Calculated properties

When CsCl-type NiMn (uniaxial strain ∥ [001]: +3%) is calculated with DFT (r2SCAN) (remark: without LO-TO splitting), the highest Γ-point phonon frequency is 264 1/cm.
When TiHf2NbC2 in Pm is calculated with HISS, the calculated energy band gap is 0.0 eV.
When AgLiZnTe2 in P3m1 (keeping the NaLiZnTe2 lattice) is calculated with DFT (r2SCAN), the avg. NN distance rNN is 2.739 angstrom and the average nearest-neighbor distance at the 9-coordinate Ag site is 3.288 angstrom.
We ran BEEF-vdW on Ti4LiAg in P4/mmm and found that its V/N is 18 Å³ per atom.
When Ta2NiPdAl2 in C2/m is calculated with r2SCAN+rVV10, the density of states N(E) averaged over approximately EF ± 0.2 eV is 0.711 states/eV per atom.
We ran r2SCAN+D3(BJ) on TiGeSi2O8 in Immm (under biaxial strain of -0.8% in the (001) plane) and found that its lowest ω_opt(Γ) (< 0 if imaginary) is 126.3 1/cm, its mean clamped-ion dielectric constant is 4.334 and its directionally averaged long-wavelength refractive index is 2.082.
When Nb3MoS8 in R3m (under biaxial strain of -1.5% in the (0001) plane) is calculated with r2SCAN+D3(BJ) (remark: without LO-TO splitting), the highest Γ-point phonon frequency is 404 1/cm.
When Ga2SeTe2 in Cc is calculated with DFT (r2SCAN), the low-frequency dielectric constant is 11.
When Mg2Cd3HgS6 in P3m1 is calculated with hybrid DFT (HSE06), the calculated energy band gap is 1.9 eV.
When Ag3TaS3Se in R3m is calculated with DFT-PBEsol, the enthalpy of formation is -0.5 eV/atom.
We ran DFT (r2SCAN) on CdPbSe2 in Pmc21 and found that its enthalpy of formation is -0.6 eV/atom.
When KCaSb in P4/nmm is calculated with HSE06+BSE, the ground-state direct-exciton binding energy is 0.434 eV.